DFT results

[PBE+U] Cr2PbTlF9 [C2/c]: largest single-site spin moment (m_max) = 2.910 μB